Simulation summary

calcium pyrovanadate [P-1] by the Bethe-Salpeter equation for an X-ray absorption spectrum (on r²SCAN's bands) (remark: at one of O's 7 sites) -> Bethe–Salpeter O 1s photoabsorption cross section at the lowest-energy peak 1.28 Mb
beta-K2SO4-type barium orthosilicate by the Bethe-Salpeter equation for an X-ray absorption spectrum (on r²SCAN's bands) (remark: at one of O's 3 sites) -> Bethe–Salpeter O 1s photoabsorption cross section at the lowest-energy peak 2.31 Mb
DyBi2O4Br [P4/mmm] by the Bethe-Salpeter equation for an X-ray absorption spectrum (on r²SCAN's bands) -> Bethe–Salpeter O 1s photoabsorption cross section at the lowest-energy peak 2.13 Mb
ordered Mg0.75Zn0.25O [Pmn21] by the Bethe-Salpeter equation for an X-ray absorption spectrum (on r²SCAN's bands) (remark: at one of O's 3 sites) -> Bethe–Salpeter O 1s photoabsorption cross section at the lowest-energy peak 1.82 Mb